Simulation summary

Calculations on [Ga(C<sub>3</sub>H<sub>3</sub>O<sub>4</sub>)(H<sub>2</sub>O)<sub>5</sub>]²⁺ = [Ga(C<sub>3</sub>H<sub>2</sub>O<sub>4</sub>)(H<sub>2</sub>O)<sub>4</sub>]⁺ + H<sub>2</sub>O + H⁺ (aqueous) (ligand, in any protonation state: malonate) with r2SCAN-D4/SMD//B3LYP-D4 with no outer waters and a literature proton hydration energy (remark: the same calculation in ωB97M-V/SMD missed its lab check; the method's mean absolute error on like measurements is 4.0 log units) yield a pKa at 25 °C of -3.3.
With ωB97M-V/C-PCM//B3LYP-D4 with no outer waters and a literature proton hydration energy, we obtain for the aqueous equilibrium [Co(H2PO4)(H2O)5]⁺ ⇌ [Co(HPO4)(H2O)5] + H⁺ (ligand, in any protonation state: phosphate) (remark: the same calculation in ωB97M-V/SMD missed its lab check; a structure keeps a stray imaginary mode) a pKa at 25 °C of 4.2.
Calculations on [Ru(C<sub>2</sub>H<sub>3</sub>N<sub>3</sub>)(H<sub>2</sub>O)<sub>5</sub>]³⁺(aq) ⇌ [Ru(C<sub>2</sub>H<sub>3</sub>N<sub>3</sub>)(OH)(H<sub>2</sub>O)<sub>4</sub>]²⁺(aq) + H⁺(aq) (ligand, in any protonation state: 1,2,4-triazole) with r2SCAN-D4/SMD//B3LYP-D4 with 12 explicit outer waters (remark: the same calculation in ωB97M-V/SMD missed its lab check; the method's mean absolute error on like measurements is 2.6 log units) yield a pKa at 25 °C of -4.3.
Calculations on the aqueous equilibrium [VOF3(OH)(H2O)]⁻ ⇌ [VO2F3]²⁻ + H2O + H⁺ with ωB97M-V/C-PCM//B3LYP-D4 with no outer waters and a literature proton hydration energy (remark: the same calculation in ωB97M-V/SMD missed its lab check) yield a pKa at 25 °C of 7.0.
Calculations on the aqueous equilibrium [NbO(O2)(OH)(H2O)3] ⇌ [NbO(O2)(OH)2(H2O)2]⁻ + H⁺ (ligand, in any protonation state: peroxide) with LC-ωPBE-D3(BJ)/SMD//B3LYP-D4 with no outer waters and a literature proton hydration energy (remark: the same calculation in ωB97M-V/SMD missed its lab check; the method's mean absolute error on like measurements is 4.1 log units) yield a pKa at 25 °C of 6.1.
Calculations on [Ga(NH<sub>3</sub>)<sub>3</sub>(H<sub>2</sub>O)<sub>3</sub>]³⁺(aq) ⇌ [Ga(NH<sub>3</sub>)<sub>3</sub>(OH)(H<sub>2</sub>O)<sub>2</sub>]²⁺(aq) + H⁺(aq) with r2SCAN-D4/SMD//B3LYP-D4 with 12 explicit outer waters (remark: the same calculation in ωB97M-V/SMD missed its lab check; the method's mean absolute error on like measurements is 2.6 log units) yield a pKa at 25 °C of 0.5.
With ωB97M-V/C-PCM//B3LYP-D4 with no outer waters and a literature proton hydration energy, we obtain for the acid ionization [PbCl<sub>2</sub>(H<sub>2</sub>O)](aq) ⇌ H⁺(aq) + [PbCl<sub>2</sub>(OH)]⁻(aq) (remark: the same calculation in ωB97M-V/SMD missed its lab check) a pKa at 25 °C of 4.9.
With PBE0-D3(BJ)/SMD//B3LYP-D4 with no outer waters and a literature proton hydration energy, we obtain for the aqueous equilibrium HBr ⇌ Br⁻ + H⁺ (remark: the same calculation in ωB97M-V/SMD missed its lab check; the method's mean absolute error on like measurements is 3.8 log units) a pKa at 25 °C of -3.6.
Calculations on the aqueous equilibrium [Sn(OH)4(H2O)2] ⇌ [Sn(OH)5(H2O)]⁻ + H⁺ with r2SCAN-D4/SMD//B3LYP-D4 with no outer waters and a literature proton hydration energy (remark: the same calculation in ωB97M-V/SMD missed its lab check; the method's mean absolute error on like measurements is 4.0 log units) yield a pKa at 25 °C of 6.2.
Calculations on the aqueous equilibrium C2H9N2⁺ ⇌ C2H8N2 + H⁺ (ligand, in any protonation state: ethylenediamine) with ωB97M-V/SMD//B3LYP-D4 with 12 explicit outer waters plus a DLPNO-CCSD(T) correction found without them (remark: the method's mean absolute error on like measurements is 1.0 log units; a structure keeps a stray imaginary mode) yield a pKa at 25 °C of 10.6.
Calculations on the aqueous equilibrium [GeF(OH)3(H2O)] ⇌ [GeF(OH)4]⁻ + H⁺ with r2SCAN-D4/SMD//B3LYP-D4 with 12 explicit outer waters (remark: the same calculation in ωB97M-V/SMD missed its lab check; the method's mean absolute error on like measurements is 2.6 log units) yield a pKa at 25 °C of 4.9.
Calculations on the aqueous equilibrium [In(NH3)2(H2O)4]³⁺ ⇌ [In(NH3)2(OH)(H2O)3]²⁺ + H⁺ with ωB97M-V/SMD//B3LYP-D4 with 12 explicit outer waters (remark: this method missed its lab check; the method's mean absolute error on like measurements is 1.6 log units) yield a pKa at 25 °C of 1.4 and a standard Gibbs energy of reaction at 25 °C of 8.0 kJ/mol.
Calculations on the aqueous-phase conversion of [Ge(HO<sub>2</sub>)(OH)<sub>4</sub>]⁻ to [Ge(HO<sub>2</sub>)(OH)<sub>5</sub>]²⁻ that consumes H<sub>2</sub>O and liberates H⁺ (ligand, in any protonation state: peroxide) with ωB97M-V/SMD//B3LYP-D4 with 12 explicit outer waters plus a DLPNO-CCSD(T) correction found without them (remark: the same calculation in ωB97M-V/SMD missed its lab check; the method's mean absolute error on like measurements is 1.9 log units) yield a pKa at 25 °C of 12.7.
With ωB97M-V/SMD//B3LYP-D4 with no outer waters and a literature proton hydration energy, we obtain for the acid dissociation [TeO(OH)<sub>5</sub>]⁻ ⇌ [TeO<sub>2</sub>(OH)<sub>4</sub>]²⁻ + H⁺ in aqueous solution (remark: this method missed its lab check; the method's mean absolute error on like measurements is 4.1 log units) a pKa at 25 °C of 14.3 and a standard Gibbs energy of reaction at 25 °C of 81.7 kJ/mol.
With PBE0-D3(BJ)/SMD//B3LYP-D4 with no outer waters and a literature proton hydration energy, we obtain for the reaction [Al(C<sub>2</sub>H<sub>3</sub>O<sub>2</sub>)(H<sub>2</sub>O)<sub>5</sub>]²⁺ ⇌ [Al(C<sub>2</sub>H<sub>3</sub>O<sub>2</sub>)(OH)(H<sub>2</sub>O)<sub>4</sub>]⁺ + H⁺ in aqueous solution (ligand, in any protonation state: acetate) (remark: the same calculation in ωB97M-V/SMD missed its lab check; the method's mean absolute error on like measurements is 4.1 log units) a pKa at 25 °C of 2.7.
With LC-ωPBE-D3(BJ)/SMD//B3LYP-D4 with no outer waters and a literature proton hydration energy, we obtain for the aqueous deprotonation reaction [Ca(HO<sub>2</sub>)(H<sub>2</sub>O)<sub>6</sub>]⁺ → [Ca(HO<sub>2</sub>)(OH)(H<sub>2</sub>O)<sub>5</sub>] + H⁺ (ligand, in any protonation state: peroxide) (remark: the same calculation in ωB97M-V/SMD missed its lab check; the method's mean absolute error on like measurements is 4.1 log units) a pKa at 25 °C of 18.4.